Simulation summary

formula & space group & case & theory & remark & result \\
\hline
orthorhombic NbO$_{8}$Sc$_{2}$V & Amm2 & - & TPSS & doubtful: it includes the strain energy of another functional's geometry & alloy formation enthalpy from the Cmcm parent compounds ScVO$_{4}$ and ScNbO$_{4}$ 6.693 meV/atom \\
orthorhombic AlMn$_{5}$ & Cmmm & - & DFT-PBEsol & - & volume 11.1 Å³/atom \\
rhombohedral AlCu$_{2}$Ni(11$\bar{2}$0) surface & R3m & 3.9 Å thin film & DFT (LDA) & - & work function Φ 4.48 eV \\
BiSb11Te12 & Pm & close pair & r2SCAN+D3(BJ) & - & closest separation of the Bi atom pair 4.307 Å \\
hexagonal magnesium diboride & - & substitutional Cr impurity at the Mg site, 1 of 8 replaced & AM05 & - & DOS near E$_{F}$ (about ±0.4 eV) 0.249 states/eV per atom; spin polarization P close to the Fermi level -0.34 %; total spin magnetic moment of the cell 2.464 μB; largest single-site spin moment (m$_{max}$) 2.133 μB \\
monoclinic CuNiZr$_{2}$ & P2$_{1}$/m & - & DFT-PBEsol & - & Debye temperature from elastic constants 313.6 K \\
orthorhombic Ba$_{2}$O$_{6}$SnTi & Pmm2 & substitutional H impurity at the O site (site 2 of 5), dopant: H, 4.17% & DFT-PBEsol & - & unit-cell edge length a 4.066 Å; cell length b 8.090 Å; c-axis length 4.065 Å; average distance from the dopant site to its 2 nearest neighbors 2.121 Å; relative variation of the volume per atom 0.039 % \\
melilite-type CoK$_{2}$O$_{7}$V$_{2}$ & - & - & hybrid DFT (HSE06) & - & calculated largest E$_{g}$ near the Fermi energy 3.780 eV; calculated HOMO-LUMO energy gap ΔE$_{HL}$ 3.780 eV; largest single-site spin moment (m$_{max}$) 2.608 μB \\
trigonal BaMnP$_{2}$S$_{8}$(11$\bar{2}$0) surface & P$\bar{3}$ & 8.7 Å thin film & PBEsol+U & doubtful: it includes the strain energy of another functional's geometry & E$_{surf}$ 0.42 J/m² \\
trigonal Ba$_{2}$BrH$_{3}$ & P$\bar{3}$m1 & substitutional S impurity at the Br site, 1 of 9 replaced & DFT (r2SCAN) & - & unit-cell edge length a 4.452 Å; c-axis length 7.588 Å; average distance from the dopant site to its 14 nearest neighbors 3.543 Å; relative variation of the volume per atom -0.651 % \\
monoclinic AlN$_{3}$SiSr & P2$_{1}$ & substitutional C impurity at the N site (next to 1 Al and 2 Si), 1 of 24 replaced & r2SCAN+D4 & - & total spin magnetic moment of the cell 1 μB; largest single-site spin moment (m$_{max}$) 0.413 μB \\
BaRu2AsP & I4mm & Ge substituting for As, 1 in 5 & r2SCAN+rVV10 & - & substitution energy E$_{sub}$ 0.73 eV \\
Ti8C2N3 & C2/m & (110) surface, 10.2 Å film & DFT (r2SCAN) & - & E$_{surf}$ 2.57 J/m² \\
CoTeMoO$_{6}$ & - & nanosheet & TASK & - & largest single-site spin moment (m$_{max}$) 2.759 μB \\
tetragonal Al$_{4}$InN$_{5}$ & I4/m & - & DFT (LDA) & - & volume 9.0 Å³/atom \\
SnPbGe10S2Se10 & Cm & - & vdW-DF-cx & doubtful: it includes the strain energy of another functional's geometry & ΔH$_{f}$ -0.32 eV/atom \\
Zr3SSe4Te & P3m1 & I substituting for S, 1 in 4 & DFT (LDA) & - & DOS near E$_{F}$ (about ±0.4 eV) 0.259 states/eV per atom \\
orthorhombic As$_{4}$Ga$_{4}$InP(010) surface & Imm2 & 8.1 Å thin film & DFT-PBEsol & - & EA 4.07 eV \\
orthorhombic Bi$_{3}$Ga$_{5}$InSb$_{3}$ & Pmm2 & - & PET-MAD-S 1.6 (machine-learned potential) & - & Debye temperature from elastic constants 205.0 K \\
W2N3 & Cm & - & DFT (r2SCAN) & - & unit-cell edge length a 4.991 Å; cell length b 8.592 Å; c-axis length 5.342 Å \\
BaSi2 & P6/mmm & - & OFR2 & - & DOS near E$_{F}$ (about ±0.2 eV) 0.619 states/eV per atom; average Fermi velocity 5.578 10⁵ m/s \\
tetragonal Ag$_{2}$Au$_{2}$Sr & I4/mmm & substitutional Cu impurity at the Ag site, 1 of 10 replaced & DFT-PBEsol & - & substitution energy E$_{sub}$ 0.31 eV \\
rhombohedral C$_{3}$N$_{4}$OZr$_{8}$ & R$\bar{3}$m & substitutional Ge impurity at the C site, 1 of 6 replaced & DFT (r2SCAN) & - & substitution energy E$_{sub}$ 3.89 eV \\
orthorhombic scandium monosilicide (ScSi) & Pnma & (001)-oriented surface, 7.9 Å thin film & WC & - & work function Φ 3.85 eV \\
monoclinic BaBi$_{2}$In$_{3}$(110) surface & C2/m & 15.9 Å thin film & hybrid DFT (HSE06) & - & work function Φ 3.42 eV \\
CuPt-ordered AsIn$_{2}$P & - & substitutional Mg impurity at the In site (next to 3 As and 1 P), 1 of 14 replaced & DFT-PBEsol & - & substitution energy E$_{sub}$ 0.13 eV \\
cubic In$_{3}$Np & Pm$\bar{3}$m & - & DFT-PBEsol & - & calculated HOMO-LUMO energy gap ΔE$_{HL}$ 0.000 eV \\
cubic Ba$_{2}$O$_{6}$TiZr & Fm$\bar{3}$m & substitutional Sc impurity at the Zr site, 1 of 4 replaced & N12 & doubtful & total spin magnetic moment of the cell 0.325 μB; largest single-site spin moment (m$_{max}$) 0.029 μB \\
monoclinic Co$_{2}$Fe$_{3}$Ni$_{4}$Pt$_{3}$ & Pm & neutral missing Ni atom (next to 2 Co, 4 Fe and 6 Ni), periodic cell with 24 atoms & DFT-PBEsol & - & average outward displacement of the defect's nearest neighbors -0.020 Å; max. displacement of host atoms 0.088 Å \\
rhombohedral Co$_{2}$CuNi(11$\bar{2}$0) surface & R3m & 3.7 Å thin film & DFT (r2SCAN) & - & DOS near E$_{F}$ (about ±0.2 eV) 0.763 states/eV per atom; spin polarization P close to the Fermi level -62.35 %; largest single-site spin moment (m$_{max}$) 2.108 μB \\
tetragonal AgPdZr$_{4}$(110) surface & P4/mmm & 9.3 Å thin film & r2SCAN+SOC & - & work function Φ 3.66 eV \\
triclinic S$_{5}$Se$_{3}$Sn$_{3}$Ti & P1 & neutral missing S atom (site 3 of 5), 24-atom supercell, referenced to the pure elements & optB88-vdW & doubtful: it includes the strain energy of another functional's geometry & formation energy E$_{f}$ 1.67 eV \\